With DFT (r2SCAN), we obtain for Sr2PdPt3Zn4 (P-4m2, #115) an unscreened plasma frequency of 3.85 eV, a Fermi-surface rms average of v_F of 6.07 ×10⁵ m/s, a resistivity–mean free path product (ρλ) of 22.8 ×10⁻¹⁶ Ω m², a ħω_p,min of 3.02 eV, a maximum plasma frequency of 4.20 eV and a ρλ along the most favorable axis of 19.1 ×10⁻¹⁶ Ω m².
Calculations on Y5SiS4 (I4/m, #87) with DFT (r2SCAN) yield an unscreened plasma frequency of 4.85 eV, a Fermi-surface rms average of v_F of 7.70 ×10⁵ m/s, a resistivity–mean free path product (ρλ) of 16.7 ×10⁻¹⁶ Ω m², a ħω_p,min of 4.62 eV, a maximum plasma frequency of 5.28 eV and a ρλ along the most favorable axis of 14.3 ×10⁻¹⁶ Ω m².
With r2SCAN+rVV10, we obtain for Ba2La3Se6 (C2/m, #12) an unscreened plasma frequency of 2.22 eV, a Fermi-surface rms average of v_F of 4.51 ×10⁵ m/s, a resistivity–mean free path product (ρλ) of 45.8 ×10⁻¹⁶ Ω m², a ħω_p,min of 2.09 eV, a maximum plasma frequency of 2.40 eV and a ρλ along the most favorable axis of 40.1 ×10⁻¹⁶ Ω m².
With DFT (r2SCAN), we obtain for NiZnGe (I4/mmm, #139) an unscreened plasma frequency of 6.07 eV, a Fermi-surface rms average of v_F of 7.45 ×10⁵ m/s, a resistivity–mean free path product (ρλ) of 10.3 ×10⁻¹⁶ Ω m², a ħω_p,min of 5.57 eV, a maximum plasma frequency of 6.31 eV and a ρλ along the most favorable axis of 9.52 ×10⁻¹⁶ Ω m².
With DFT (r2SCAN), we obtain for YZr3Zn4 (R-3m) an unscreened plasma frequency of 2.72 eV, a Fermi-surface rms average of v_F of 2.96 ×10⁵ m/s, a resistivity–mean free path product (ρλ) of 20.8 ×10⁻¹⁶ Ω m², a ħω_p,min of 2.55 eV, a maximum plasma frequency of 3.04 eV and a ρλ along the most favorable axis of 17.7 ×10⁻¹⁶ Ω m².
Calculations on Nb5Ga13 (Cmmm, #65) with DFT (r2SCAN) yield an unscreened plasma frequency of 2.80 eV, a Fermi-surface rms average of v_F of 4.05 ×10⁵ m/s, a resistivity–mean free path product (ρλ) of 28.7 ×10⁻¹⁶ Ω m², a ħω_p,min of 2.05 eV, a maximum plasma frequency of 3.38 eV and a ρλ along the most favorable axis of 21.4 ×10⁻¹⁶ Ω m².
With DFT (r2SCAN), we obtain for TiAgB (R3m, #160) an unscreened plasma frequency of 1.77 eV, a Fermi-surface rms average of v_F of 1.95 ×10⁵ m/s, a resistivity–mean free path product (ρλ) of 36.5 ×10⁻¹⁶ Ω m², a ħω_p,min of 1.19 eV, a maximum plasma frequency of 2.00 eV and a ρλ along the most favorable axis of 28.9 ×10⁻¹⁶ Ω m².
Calculations on Ni2Al9 (P21/c, #14) with DFT (r2SCAN) yield an unscreened plasma frequency of 4.78 eV, a Fermi-surface rms average of v_F of 6.17 ×10⁵ m/s, a resistivity–mean free path product (ρλ) of 14.4 ×10⁻¹⁶ Ω m², a ħω_p,min of 4.22 eV, a maximum plasma frequency of 5.47 eV and a ρλ along the most favorable axis of 11.4 ×10⁻¹⁶ Ω m².
Calculations on Ta2Rh3Pt3 (Pmmm, #47) with DFT (r2SCAN) yield an unscreened plasma frequency of 3.58 eV, a Fermi-surface rms average of v_F of 3.88 ×10⁵ m/s, a resistivity–mean free path product (ρλ) of 17.8 ×10⁻¹⁶ Ω m², a ħω_p,min of 3.28 eV, a maximum plasma frequency of 3.76 eV and a ρλ along the most favorable axis of 16.3 ×10⁻¹⁶ Ω m².
With DFT (r2SCAN), we obtain for Ni4RhPt4 (I4/mmm, #139) an unscreened plasma frequency of 5.63 eV, a Fermi-surface rms average of v_F of 4.14 ×10⁵ m/s, a resistivity–mean free path product (ρλ) of 8.12 ×10⁻¹⁶ Ω m², a ħω_p,min of 5.61 eV, a maximum plasma frequency of 5.65 eV and a ρλ along the most favorable axis of 7.88 ×10⁻¹⁶ Ω m².
Calculations on CoInTaS3 (P21/m, #11) with DFT (r2SCAN) yield an unscreened plasma frequency of 1.32 eV, a Fermi-surface rms average of v_F of 2.62 ×10⁵ m/s, a resistivity–mean free path product (ρλ) of 78.6 ×10⁻¹⁶ Ω m², a ħω_p,min of 0.67 eV, a maximum plasma frequency of 1.93 eV and a ρλ along the most favorable axis of 40.3 ×10⁻¹⁶ Ω m².
With DFT (r2SCAN), we obtain for Ca2Pt3Sn (R-3m) an unscreened plasma frequency of 5.03 eV, a Fermi-surface rms average of v_F of 6.51 ×10⁵ m/s, a resistivity–mean free path product (ρλ) of 13.5 ×10⁻¹⁶ Ω m², a ħω_p,min of 4.04 eV, a maximum plasma frequency of 6.58 eV and a ρλ along the most favorable axis of 8.63 ×10⁻¹⁶ Ω m².
Calculations on LiRh2Si (Fm-3m) with DFT (r2SCAN) yield an unscreened plasma frequency of 6.74 eV, a Fermi-surface rms average of v_F of 9.45 ×10⁵ m/s and a resistivity–mean free path product (ρλ) of 10.4 ×10⁻¹⁶ Ω m².
Calculations on Rh5CuIn6 (P2/m, #10) with DFT (r2SCAN) yield an unscreened plasma frequency of 4.69 eV, a Fermi-surface rms average of v_F of 5.73 ×10⁵ m/s, a resistivity–mean free path product (ρλ) of 14.7 ×10⁻¹⁶ Ω m², a ħω_p,min of 3.78 eV, a maximum plasma frequency of 5.60 eV and a ρλ along the most favorable axis of 10.5 ×10⁻¹⁶ Ω m².
With DFT (r2SCAN), we obtain for W2B (I4/mcm, #140) an unscreened plasma frequency of 6.07 eV, a Fermi-surface rms average of v_F of 5.74 ×10⁵ m/s, a resistivity–mean free path product (ρλ) of 8.52 ×10⁻¹⁶ Ω m², a ħω_p,min of 5.85 eV, a maximum plasma frequency of 6.48 eV and a ρλ along the most favorable axis of 7.59 ×10⁻¹⁶ Ω m².
With DFT (r2SCAN), we obtain for HfNb2Ge2 (P4/mbm, #127) an unscreened plasma frequency of 2.59 eV, a Fermi-surface rms average of v_F of 4.35 ×10⁵ m/s, a resistivity–mean free path product (ρλ) of 33.5 ×10⁻¹⁶ Ω m², a ħω_p,min of 2.40 eV, a maximum plasma frequency of 2.93 eV and a ρλ along the most favorable axis of 26.1 ×10⁻¹⁶ Ω m².
With DFT (r2SCAN), we obtain for Mg4Au2In5 (P2/m, #10) an unscreened plasma frequency of 6.35 eV, a Fermi-surface rms average of v_F of 10.2 ×10⁵ m/s, a resistivity–mean free path product (ρλ) of 13.1 ×10⁻¹⁶ Ω m², a ħω_p,min of 5.76 eV, a maximum plasma frequency of 7.19 eV and a ρλ along the most favorable axis of 11.0 ×10⁻¹⁶ Ω m².
With DFT (r2SCAN), we obtain for Sr2Ir5Zn12 (R-3m, #166) an unscreened plasma frequency of 2.34 eV, a Fermi-surface rms average of v_F of 2.47 ×10⁵ m/s, a resistivity–mean free path product (ρλ) of 23.9 ×10⁻¹⁶ Ω m², a ħω_p,min of 2.10 eV, a maximum plasma frequency of 2.76 eV and a ρλ along the most favorable axis of 17.5 ×10⁻¹⁶ Ω m².
With DFT (r2SCAN), we obtain for CoNi6Rh (P4/mmm, #123) an unscreened plasma frequency of 5.69 eV, a Fermi-surface rms average of v_F of 3.79 ×10⁵ m/s, a resistivity–mean free path product (ρλ) of 7.73 ×10⁻¹⁶ Ω m², a ħω_p,min of 5.67 eV, a maximum plasma frequency of 5.72 eV and a ρλ along the most favorable axis of 7.62 ×10⁻¹⁶ Ω m².
With DFT (r2SCAN), we obtain for Ba2PdZn3Ge4 (P-4m2, #115) an unscreened plasma frequency of 4.32 eV, a Fermi-surface rms average of v_F of 6.80 ×10⁵ m/s, a resistivity–mean free path product (ρλ) of 19.4 ×10⁻¹⁶ Ω m², a ħω_p,min of 2.77 eV, a maximum plasma frequency of 4.91 eV and a ρλ along the most favorable axis of 15.0 ×10⁻¹⁶ Ω m².
Calculations on La2Co (C2/m, #12) with r2SCAN+rVV10 yield an unscreened plasma frequency of 2.84 eV, a Fermi-surface rms average of v_F of 3.80 ×10⁵ m/s, a resistivity–mean free path product (ρλ) of 24.8 ×10⁻¹⁶ Ω m², a ħω_p,min of 1.79 eV, a maximum plasma frequency of 3.59 eV and a ρλ along the most favorable axis of 17.0 ×10⁻¹⁶ Ω m².
With r2SCAN+U, we obtain for Ag4NiF7 (P-1) an unscreened plasma frequency of 1.40 eV, a Fermi-surface rms average of v_F of 1.51 ×10⁵ m/s, a resistivity–mean free path product (ρλ) of 39.7 ×10⁻¹⁶ Ω m², a ħω_p,min of 0.28 eV, a maximum plasma frequency of 2.34 eV and a ρλ along the most favorable axis of 14.3 ×10⁻¹⁶ Ω m².
With r2SCAN+rVV10, we obtain for CeAg3Br2Cl6 (C2/m, #12) an unscreened plasma frequency of 1.26 eV, a Fermi-surface rms average of v_F of 1.60 ×10⁵ m/s, a resistivity–mean free path product (ρλ) of 53.5 ×10⁻¹⁶ Ω m², a ħω_p,min of 1.04 eV, a maximum plasma frequency of 1.54 eV and a ρλ along the most favorable axis of 39.3 ×10⁻¹⁶ Ω m².
Calculations on Ti3VS8 (R-3m, #166) with r2SCAN+rVV10 yield an unscreened plasma frequency of 1.56 eV, a Fermi-surface rms average of v_F of 2.34 ×10⁵ m/s, a resistivity–mean free path product (ρλ) of 51.2 ×10⁻¹⁶ Ω m², a ħω_p,min of 0.14 eV, a maximum plasma frequency of 1.91 eV and a ρλ along the most favorable axis of 34.3 ×10⁻¹⁶ Ω m².
Calculations on CrRhGeO6 (P42nm, #102) with r2SCAN+U yield an unscreened plasma frequency of 0.53 eV, a Fermi-surface rms average of v_F of 1.41 ×10⁵ m/s, a resistivity–mean free path product (ρλ) of 276 ×10⁻¹⁶ Ω m², a ħω_p,min of 0.23 eV, a maximum plasma frequency of 0.63 eV and a ρλ along the most favorable axis of 202 ×10⁻¹⁶ Ω m².
With DFT (r2SCAN), we obtain for La2NiCuC (P4/mmm, #123) an unscreened plasma frequency of 4.29 eV, a Fermi-surface rms average of v_F of 4.14 ×10⁵ m/s, a resistivity–mean free path product (ρλ) of 11.9 ×10⁻¹⁶ Ω m², a ħω_p,min of 3.65 eV, a maximum plasma frequency of 5.35 eV and a ρλ along the most favorable axis of 7.60 ×10⁻¹⁶ Ω m².
Calculations on Sc3Te (Pnma, #62) with DFT (r2SCAN) yield an unscreened plasma frequency of 0.77 eV, a Fermi-surface rms average of v_F of 1.35 ×10⁵ m/s, a resistivity–mean free path product (ρλ) of 122 ×10⁻¹⁶ Ω m², a ħω_p,min of 0.68 eV, a maximum plasma frequency of 0.92 eV and a ρλ along the most favorable axis of 89.1 ×10⁻¹⁶ Ω m².
Calculations on Zr4CSb2N (P-3m1, #164) with DFT (r2SCAN) yield an unscreened plasma frequency of 3.78 eV, a Fermi-surface rms average of v_F of 4.60 ×10⁵ m/s, a resistivity–mean free path product (ρλ) of 17.6 ×10⁻¹⁶ Ω m², a ħω_p,min of 3.20 eV, a maximum plasma frequency of 4.03 eV and a ρλ along the most favorable axis of 14.9 ×10⁻¹⁶ Ω m².
Calculations on Y2BiSb (I41/amd) with r2SCAN+rVV10 yield an unscreened plasma frequency of 2.08 eV, a Fermi-surface rms average of v_F of 6.68 ×10⁵ m/s, a resistivity–mean free path product (ρλ) of 78.3 ×10⁻¹⁶ Ω m², a ħω_p,min of 2.03 eV, a maximum plasma frequency of 2.18 eV and a ρλ along the most favorable axis of 71.9 ×10⁻¹⁶ Ω m².
Calculations on Ba2CaAg2 (P4/mbm, #127) with DFT (r2SCAN) yield an unscreened plasma frequency of 2.44 eV, a Fermi-surface rms average of v_F of 3.65 ×10⁵ m/s, a resistivity–mean free path product (ρλ) of 31.5 ×10⁻¹⁶ Ω m², a ħω_p,min of 2.34 eV, a maximum plasma frequency of 2.49 eV and a ρλ along the most favorable axis of 30.4 ×10⁻¹⁶ Ω m².
Calculations on ScMgPdAu (F-43m, #216) with DFT (r2SCAN) yield an unscreened plasma frequency of 6.68 eV, a Fermi-surface rms average of v_F of 7.71 ×10⁵ m/s and a resistivity–mean free path product (ρλ) of 8.83 ×10⁻¹⁶ Ω m².
Calculations on Nb14MoPd (P4/mmm, #123) with DFT (r2SCAN) yield an unscreened plasma frequency of 6.16 eV, a Fermi-surface rms average of v_F of 5.38 ×10⁵ m/s, a resistivity–mean free path product (ρλ) of 7.52 ×10⁻¹⁶ Ω m², a ħω_p,min of 6.07 eV, a maximum plasma frequency of 6.20 eV and a ρλ along the most favorable axis of 7.38 ×10⁻¹⁶ Ω m².